GeSb2STe3, sheet
functional: PBEsol
CBM effective mass: 0.12 m0

rhombohedral ordered Sn0.25Ge0.75 (R3m, no. 160), shear strain of +3% between the [0001] and [1-100] directions
functional: r2SCAN
mean density of states in a window of roughly ±0.2 eV centred on E_F: 0.037 states/eV per atom
elastic strain energy: 2.725 meV/atom
shear stress component: 1.110 GPa

tetragonal TaPb2YO6 (P4/mmm, no. 123), under 12 GPa pressure
functional: HSE06@PBE
theoretical smallest direct gap: 3.161 eV

GeSb2Se2Te2, 2D slab
functional: HSE06@PBE
theoretical smallest direct gap: 1.013 eV

hexagonal nickel selenide (NiSe) (P63mc, no. 186)
functional: rev-vdW-DF2
ΔH_f: -0.17 eV per atom
measured: NiSe (phase not stated): formation enthalpy = -14.1 kcal/mol (298 K)

LaMnSi (P4/nmm), no spin
functional: r2SCAN
remark: doubtful: it includes the strain energy of another functional's geometry
E − E_FM (FM-initialized reference): 501.2 meV per Mn atom

ordered Mg0.5Cd0.5Cl2, 2D slab
functional: PW91
remark: doubtful: it includes the strain energy of another functional's geometry
ΔH_f: -1.55 eV per atom

Ga6Se5S, 2D slab
functional: PBE
remark: doubtful
CBM depth below vacuum: 3.98 eV

MgSnS2 (P4/mmm), on the lattice of MgPbS2
functional: PBEsol
mean density of states in a window of roughly ±0.2 eV centred on E_F: 0.053 states/eV per atom

CrMnO4 (Cmmm)
functional: r2SCAN
net magnetic moment μ: 0.17 Bohr magnetons per atom
measured: Mn0.5Cr0.5O2 (alloy, orthorhombically distorted rutile, CaCl2 type, Pnnm): saturation moment per atom = 0.107 μB

cubic strontium titanate (Pm-3m, no. 221), -0.5% [001] uniaxial strain
functional: rigid-ion Morse (force field)
lowest zone-center optical phonon frequency (negative if imaginary): 169.8 1/cm

InBP2 (P-4m2), +3% biaxial strain in the (001) plane
functional: SevenNet-0 (machine-learned potential)
elastic strain energy: 5.148 meV/atom
avg. in-plane stress (+ = tension): 1.922 GPa

monoclinic NiHfGeSi (Pm, no. 6), +2.4% equibiaxial strain in (001)
functional: PBE
cell volume per atom: 16.2 Å3/atom

B20 cobalt monogermanide (P213, no. 198)
functional: PET-OMat-S (machine-learned potential)
lowest zone-center optical phonon frequency (negative if imaginary): 127.7 1/cm

tetragonal ordered Sn0.5Ge0.25Si0.25 (P-4m2, no. 115), -1.5% equibiaxial strain in (001)
functional: PBE+D3
elastic strain energy: 3.623 meV/atom
avg. in-plane stress (+ = tension): -1.391 GPa

rhombohedral TaCrC2 (R-3m, no. 166), in the ferromagnetic phase
functional: LDA
theoretical E_g: 0.00 eV